## RhPtZn6 (#69)
r2SCAN results
NN Zn–Zn separation: 2.59 Å
dNN(Rh–Zn): 2.65 Å
dNN(Pt–Zn): 2.66 Å

## In5Ga2Sn2 (#12)
r2SCAN results
In 5s PDOS at EF (states/eV/In atom): 0.091
In 5p PDOS at EF (states/eV/In atom): 0.23
Ga 4s PDOS at EF (states/eV/Ga atom): 0.055
Ga 4p PDOS at EF (states/eV/Ga atom): 0.27
Sn 5s PDOS at EF (states/eV/Sn atom): 0.066
Sn 5p PDOS at EF (states/eV/Sn atom): 0.30

## Hf3PdC (#63)
r2SCAN results
Hf 5d orbital occupancy per atom: 2.9
centre of gravity of the occupied Hf 5d states with respect to the Fermi energy: -2.29 eV
Pd 4d orbital occupancy per atom: 9.1
centre of gravity of the occupied Pd 4d states with respect to the Fermi energy: -3.87 eV
C 2p orbital occupancy per atom: 3.4
centre of gravity of the occupied C 2p states with respect to the Fermi energy: -3.31 eV

## Ba2CuAu3Ge4 (#115)
r2SCAN results
DOS at the Fermi level: 0.40 per eV per atom

## Cu7Zn3 (#12)
r2SCAN results
atomic volume: 12.0 Å3/atom

## ordered K2CdSn0.5Ge0.5 (#38)
r2SCAN results
shear elastic modulus: 9.1 GPa
Young's modulus of elasticity: 23.1 GPa
negative ratio of transverse to axial strain: 0.26
volumetric mass density: 3.32 g/cm³
bulk modulus −V(∂P/∂V): 16.1 GPa
universal anisotropy factor AU: 1.3

## Y5Al2Te (I4/mcm)
r2SCAN results
log-log slope of magnetic moment versus volume: 1.13
bulk modulus −V(∂P/∂V): 53.6 GPa

## Hf6IrTe2 (#189)
r2SCAN results
stiffness coefficient c11: 213 GPa
stiffness coefficient c12: 99.4 GPa
stiffness coefficient c13: 99.2 GPa
stiffness coefficient c33: 203 GPa
stiffness coefficient c44: 79.0 GPa

## ZnNiP2O7 (#2)
r²SCAN+U results
stiffness coefficient c44: 55.9 GPa
stiffness coefficient c55: 55.0 GPa
stiffness coefficient c66: 62.7 GPa
stiffness coefficient c14: -0.2 GPa
stiffness coefficient c15: 6.2 GPa
stiffness coefficient c16: 5.5 GPa

## LaRhPdSnAs (#129)
r2SCAN results
interband part of Im ε(ω) at a photon energy of 0.5 eV: 50
interband part of Im ε(ω) at a photon energy of 0.75 eV: 34
interband part of Im ε(ω) at a photon energy of 1 eV: 23
interband part of Im ε(ω) at a photon energy of 1.25 eV: 21
interband part of Im ε(ω) at a photon energy of 1.5 eV: 16
interband part of Im ε(ω) at a photon energy of 2 eV: 11

## GaBi (#12)
r²SCAN+rVV10 results
Ga 4s PDOS at EF (states/eV/Ga atom): 0.099
Ga 4p PDOS at EF (states/eV/Ga atom): 0.21
Bi 6s PDOS at EF (states/eV/Bi atom): 0.038
Bi 6p PDOS at EF (states/eV/Bi atom): 0.42

## ScTi2In (Cmcm)
r2SCAN results
average spin moment per Sc atom including induced moments: 0.49 Bohr magnetons
average spin moment per Ti atom including induced moments: 1.64 Bohr magnetons

## Rb2CaBe2S4 (C2/m)
r2SCAN results
Rb 4p orbital occupancy per atom: 6.0
barycentre of the filled part of the Rb 4p band referenced to the valence band edge Ev: -10.76 eV
S 3p orbital occupancy per atom: 5.0
barycentre of the filled part of the S 3p band referenced to the valence band edge Ev: -1.97 eV

## Tl3ScNp2Te6 (#12)
r²SCAN+rVV10 results
absolute value of the spin moment μS at the Np site (SOC included): 3.68 Bohr magnetons

## BaYGa3O7 (#35)
HSE06 results
calculated band gap: 5.04 eV

## La3ReO6Cl3 (#176)
r2SCAN results
mean Bader basin volume V_Bader of La: 17.9 Å^3
mean Bader basin volume V_Bader of Re: 9.9 Å^3
mean Bader basin volume V_Bader of O: 11.9 Å^3
mean Bader basin volume V_Bader of Cl: 25.0 Å^3